[revTPSS] Ru₃Ta (space group P-6m2, No. 187): calculated density = 13.91 g/cm3, electronic DOS g(E_F) = 1.01 per eV per atom
[DFT-r2SCAN] Co₇NiSi₁₆ (space group Fm-3m, No. 225): calculated density = 5.08 g/cm3, energy relative to competing phases = -1 meV atom⁻¹, atomisation energy per atom = 5.10 eV atom⁻¹, electronic DOS g(E_F) = 0.31 per eV per atom
[DFT-r2SCAN] spinel O₄Rh₂Zn: calculated density = 7.20 g/cm3, energy relative to competing phases = -37 meV atom⁻¹, atomisation energy per atom = 4.53 eV atom⁻¹
[DFT-r2SCAN] Mg32Nb15AsO72 (space group P3): calculated density = 4.40 g/cm3, energy relative to competing phases = 7 meV atom⁻¹, atomisation energy per atom = 5.94 eV atom⁻¹
[DFT-r2SCAN] Ag₅Ga₃Mg₂ (space group C2/c, No. 15): calculated density = 7.54 g/cm3, energy relative to competing phases = 32 meV atom⁻¹, atomisation energy per atom = 2.70 eV atom⁻¹, electronic DOS g(E_F) = 0.26 per eV per atom
[DFT-r2SCAN] CoEr₂Ga₃ (space group P6₃/mmc, No. 194): calculated density = 8.92 g/cm3, energy relative to competing phases = -4 meV atom⁻¹, electronic DOS g(E_F) = 0.32 per eV per atom
[r2SCAN+rVV10] CuN₂Ti₄ (space group Cmcm, No. 63): calculated density = 5.63 g/cm3, energy relative to competing phases = -2 meV atom⁻¹, atomisation energy per atom = 6.07 eV atom⁻¹, electronic DOS g(E_F) = 0.48 per eV per atom
[DFT-r2SCAN] GeW₂₆ (space group Im-3m, No. 229), spin-unpolarized: calculated density = 18.82 g/cm3, atomisation energy per atom = 7.78 eV atom⁻¹, electronic DOS g(E_F) = 0.348 per eV per atom
[B3LYP] C₁₂Cd₁₁N₂₄Pt (space group C2/m, No. 12), spin-unpolarized: calculated density = 4.81 g/cm3
[DFT-r2SCAN] C₂NiSc (space group P4/nmm, No. 129): calculated density = 5.22 g/cm3, energy relative to competing phases = 19 meV atom⁻¹, atomisation energy per atom = 6.35 eV atom⁻¹, electronic DOS g(E_F) = 0.42 per eV per atom
[DFT-r2SCAN] BC₄CuN₄ (space group P-43m, No. 215): calculated density = 1.90 g/cm3, energy relative to competing phases = 493 meV atom⁻¹, atomisation energy per atom = 5.75 eV atom⁻¹ [experiment: density = 1.849 g/cm³ (from X-ray cell)]
[DFT-r2SCAN] Rh₂Te₃ (space group R-3c, No. 167): calculated density = 8.43 g/cm3, energy relative to competing phases = 11 meV atom⁻¹, atomisation energy per atom = 3.97 eV atom⁻¹, electronic DOS g(E_F) = 0.30 per eV per atom
[DFT-r2SCAN] Al₂MgSi₂ (space group P-3m1, No. 164): calculated density = 2.34 g/cm3, energy relative to competing phases = 35 meV atom⁻¹, electronic DOS g(E_F) = 0.13 per eV per atom
[DFT-r2SCAN] MoRuV₂ (space group Fm-3m, No. 225): calculated density = 9.02 g/cm3, energy relative to competing phases = -25 meV atom⁻¹, atomisation energy per atom = 5.63 eV atom⁻¹, electronic DOS g(E_F) = 0.34 per eV per atom
[r2SCAN+rVV10] Sc2CuSi (space group P21/m): calculated density = 4.21 g/cm3, energy relative to competing phases = 41 meV atom⁻¹, atomisation energy per atom = 4.93 eV atom⁻¹, electronic DOS g(E_F) = 0.60 per eV per atom
[DFT-r2SCAN] MgSb₂Te₄ (space group R-3m, No. 166): calculated density = 5.72 g/cm3, energy relative to competing phases = 22 meV atom⁻¹, atomisation energy per atom = 2.64 eV atom⁻¹
[DFT-r2SCAN] Ca2TiPt7As3 (space group I-4m2): calculated density = 12.15 g/cm3, energy relative to competing phases = 13 meV atom⁻¹, atomisation energy per atom = 5.32 eV atom⁻¹, electronic DOS g(E_F) = 0.33 per eV per atom
[DFT-r2SCAN] Cd₂Cl₆Pb (space group P-31m, No. 162): calculated density = 4.33 g/cm3, energy relative to competing phases = 14 meV atom⁻¹, atomisation energy per atom = 2.79 eV atom⁻¹
[DFT-r2SCAN] Ga₅ReRu₆ (space group Cmmm, No. 65): calculated density = 11.59 g/cm3, energy relative to competing phases = 24 meV atom⁻¹, atomisation energy per atom = 5.24 eV atom⁻¹, electronic DOS g(E_F) = 0.31 per eV per atom
[r2SCAN+rVV10] In₂SnTe (space group I-42d, No. 122): calculated density = 5.49 g/cm3, energy relative to competing phases = 19 meV atom⁻¹, atomisation energy per atom = 2.99 eV atom⁻¹
[DFT-r2SCAN] ordered Ag₂Te₀.₅Se₂.₅ (space group P1, No. 1): calculated density = 6.02 g/cm3, energy relative to competing phases = 62 meV atom⁻¹, atomisation energy per atom = 2.67 eV atom⁻¹
[DFT-r2SCAN] Ag₃CuS₂ (space group I4₁/a, No. 88): calculated density = 6.50 g/cm3, energy relative to competing phases = 13 meV atom⁻¹, atomisation energy per atom = 3.22 eV atom⁻¹ [experiment: Ag3CuS2 (jalpaite, I41/amd): density = 6.827 g/cm³ (calculated from X-ray cell)]
[r2SCAN+rVV10] AlAsGa₂SeTe₂ (space group Cm, No. 8): calculated density = 5.10 g/cm3, atomisation energy per atom = 3.43 eV atom⁻¹, electronic DOS g(E_F) = 0.043 per eV per atom
[DFT-r2SCAN] Al₃₀Mg₂₃ (space group R-3, No. 148): calculated density = 2.27 g/cm3, energy relative to competing phases = 1 meV atom⁻¹, atomisation energy per atom = 2.79 eV atom⁻¹, electronic DOS g(E_F) = 0.39 per eV per atom